Simulation summary

| Compound | Space group | Case | Functional | Result |
|---|---|---|---|---|
| BaMnB2O5 | P2_1/c, No. 14 | - | r2SCAN+U | Ba rms displacement from equilibrium along a, ⟨u_a²⟩^(1/2), at 298 K 0.090 angstrom; rms displacement u_rms of Ba along [010] at T = 298 K 0.086 angstrom; rms displacement of Ba along c at 298 K 0.090 angstrom; Mn rms displacement from equilibrium along a, ⟨u_a²⟩^(1/2), at 298 K 0.084 angstrom; rms displacement u_rms of Mn along [010] at T = 298 K 0.085 angstrom; rms displacement of Mn along c at 298 K 0.092 angstrom |
| WMoO4 | Cmmm, No. 65 | evaluated at temperature T = 300 K | r2SCAN+U | lattice thermal conductivity 39 W/m-K; k_L (no isotope scattering) 41 W/m-K; lattice thermal conductivity at a grain size of 100 nm 21 W/m-K; thermal diffusivity of the lattice 15 mm²/s; ρc_v 2.62 MJ/(m³ K); heat-capacity-weighted anharmonic phonon linewidth as a percentage of frequency 0.85 |